Within PBEsol+SOC, the CaIrCoSi2 (100) surface (I-4m2, No. 119) (4.0 Å thick) is found to have an electronic density of states near the Fermi level (within about 0.2 eV) of 0.897 states/eV per atom, a maximum atom-resolved spin moment of 0.479 μB and a largest single-atom μ_orb (magnitude) of 0.025 μB.

A freestanding sheet of MoReSe4 (Pmmn, No. 59) (1-layer-thick film) was studied in r2SCAN+D3(BJ), where its electronic density of states near the Fermi level (within about 0.2 eV) equals 0.451 states/eV per atom.

Within r2SCAN+rVV10, the (100) surface of Ir2Co (C2/m) (14.0 Å film) is found to have an electronic density of states near the Fermi level (within about 0.2 eV) of 1.010 states/eV per atom, a spin polarization near the Fermi level of -12.53 % and a maximum atom-resolved spin moment of 2.130 μB.

Within r2SCAN meta-GGA, the SrRhAs (001) surface (P213, No. 198) (13.0 Å thick) is found to have an electronic density of states near the Fermi level (within about 0.2 eV) of 0.484 states/eV per atom.

the SrAu2Al2 (100) surface (P4/nmm, No. 129) (6.7 Å thick) was studied in WC (remark: doubtful), where its electronic density of states near the Fermi level (within about 0.2 eV) equals 0.486 states/eV per atom.

The (100) surface of YHf2Zr3N6 (C2/m) (20.6 Å film) was studied in HSE06 hybrid DFT, where its electronic density of states near the Fermi level (within about 0.2 eV) equals 0.253 states/eV per atom.

The (110) surface of RhNi3Al4 (P4/mmm) (10.2 Å film) was studied in WC, where its electronic density of states near the Fermi level (within about 0.2 eV) equals 0.503 states/eV per atom.

The (100) surface of BaNi2Ga2 (I4/mmm) (10.4 Å film) was studied in MS0, where its electronic density of states near the Fermi level (within about 0.2 eV) equals 0.639 states/eV per atom.

the UCu2P2 (11-20) surface (P-3m1, No. 164) (3.8 Å thick) was studied in rev-vdW-DF2+SOC, where its electronic density of states near the Fermi level (within about 0.2 eV) equals 1.219 states/eV per atom, its maximum atom-resolved spin moment equals 1.748 μB and its largest single-atom μ_orb (magnitude) equals 2.376 μB.

Within r2SCAN meta-GGA, the MgLaPd2Al (100) surface (P4/nmm, No. 129) (10.7 Å thick) is found to have an electronic density of states near the Fermi level (within about 0.2 eV) of 0.579 states/eV per atom.

the Pt2Cu13 (100) surface (P-1, No. 2) (10.6 Å thick) was studied in rev-vdW-DF2, where its electronic density of states near the Fermi level (within about 0.2 eV) equals 0.353 states/eV per atom.

A (010) film of IrRh2In3 (about 13 Å thick ({110} on the underlying cubic axes), with Ga for the outermost In) was studied in HISS+SOC, where its electronic density of states near the Fermi level (within about 0.2 eV) equals 0.320 states/eV per atom.

the Co4NiCu2 (11-20) surface (R-3m, No. 166) (6.2 Å thick) was studied in mTASK, where its electronic density of states near the Fermi level (within about 0.2 eV) equals 0.612 states/eV per atom, its spin polarization near the Fermi level equals -57.51 % and its maximum atom-resolved spin moment equals 2.139 μB.

the MoSi2-type Au2Al (101) surface (12.4 Å thick) was studied in r2SCAN meta-GGA, where its electronic density of states near the Fermi level (within about 0.2 eV) equals 0.238 states/eV per atom.

the V11Co (001) surface (Immm, No. 71) (18.4 Å thick) was studied in r2SCAN meta-GGA, where its electronic density of states near the Fermi level (within about 0.2 eV) equals 1.217 states/eV per atom.

K3WS4 (I-43m) was studied in DFT (PBEsol), where its electronic density of states near the Fermi level (within about 0.2 eV) equals 0.635 states/eV per atom, its elastic constant C11 equals 44.64 GPa, its elastic constant C12 equals 5.28 GPa and its elastic constant C44 equals -3.22 GPa.

Within HSE06 hybrid DFT, Mg2LaZn4 (I4/mmm) (remark: doubtful) is found to have an electronic density of states near the Fermi level (within about 0.2 eV) of 0.325 states/eV per atom.

Within r2SCAN meta-GGA, the YHf4Ru5 (110) surface (P4/mmm, No. 123) (4.6 Å thick) is found to have an electronic density of states near the Fermi level (within about 0.2 eV) of 0.855 states/eV per atom.

the TaW5 (100) surface (C2/m, No. 12) (14.3 Å thick) was studied in DFT (PBEsol) (remark: doubtful), where its electronic density of states near the Fermi level (within about 0.2 eV) equals 0.674 states/eV per atom.

VMo3 (Immm, No. 71) was studied in HSE12s, where its electronic density of states near the Fermi level (within about 0.2 eV) equals 0.395 states/eV per atom and its Fermi velocity averaged over the Fermi surface equals 7.902 10⁵ m/s.

the Ca5Pb3 (10-11) surface (P63/mcm, No. 193) (13.0 Å thick) was studied in r2SCAN meta-GGA, where its electronic density of states near the Fermi level (within about 0.2 eV) equals 0.416 states/eV per atom.

Within HSE06 hybrid DFT, MgNiN (P4/mmm) is found to have an electronic density of states near the Fermi level (within about 0.2 eV) of 0.167 states/eV per atom, a spin polarization near the Fermi level of -88.77 % and a maximum atom-resolved spin moment of 0.856 μB.

Within DFT (PBEsol), CrMn2Al (P4/mmm, No. 123) is found to have an electronic density of states near the Fermi level (within about 0.2 eV) of 0.840 states/eV per atom, a Fermi velocity averaged over the Fermi surface of 2.189 10⁵ m/s, a spin polarization near the Fermi level of -62.53 % and a maximum atom-resolved spin moment of 0.666 μB.

the TaCu2Al (110) surface (P4/mmm, No. 123) (10.1 Å thick) was studied in TM, where its electronic density of states near the Fermi level (within about 0.2 eV) equals 0.613 states/eV per atom.

Within DFT (PBEsol), the Fe2Pd6Ag (100) surface (C2/m, No. 12) (8.1 Å thick) is found to have an electronic density of states near the Fermi level (within about 0.2 eV) of 0.732 states/eV per atom, a spin polarization near the Fermi level of -40.20 % and a maximum atom-resolved spin moment of 3.212 μB.

Within r2SCAN meta-GGA, the Hf5NbFe4 (101) surface (P4/mmm, No. 123) (12.2 Å thick) (remark: doubtful) is found to have an electronic density of states near the Fermi level (within about 0.2 eV) of 0.643 states/eV per atom.

Within HSE03, the RuNiCu2 (11-20) surface (R3m, No. 160) (7.7 Å thick) (remark: doubtful: the cells may be in different spin or electronic states, so their differences needn't come from the stated change) is found to have an electronic density of states near the Fermi level (within about 0.2 eV) of 0.598 states/eV per atom.

the ScGe3 (001) surface (Cmcm, No. 63) (3.8 Å thick) was studied in DFT-LDA, where its electronic density of states near the Fermi level (within about 0.2 eV) equals 0.277 states/eV per atom.

Within HSE06 hybrid DFT, the TaFe (110) surface (Pm-3m, No. 221) (8.6 Å thick) is found to have an electronic density of states near the Fermi level (within about 0.2 eV) of 0.669 states/eV per atom, a spin polarization near the Fermi level of 8.55 % and a maximum atom-resolved spin moment of 2.295 μB.

Within r2SCAN meta-GGA, ordered W0.5Mo0.5Si (P4mm, No. 99) is found to have an electronic density of states near the Fermi level (within about 0.2 eV) of 0.295 states/eV per atom and a Fermi velocity averaged over the Fermi surface of 4.364 10⁵ m/s.

Within r2SCAN meta-GGA, the (10-10) surface of IrNi5 (P-62m) (7.5 Å film) is found to have an electronic density of states near the Fermi level (within about 0.2 eV) of 0.907 states/eV per atom, a spin polarization near the Fermi level of -68.94 % and a maximum atom-resolved spin moment of 0.960 μB.

the WRh3 (100) surface (Pmmn, No. 59) (10.8 Å thick) was studied in DFT-LDA, where its electronic density of states near the Fermi level (within about 0.2 eV) equals 1.073 states/eV per atom.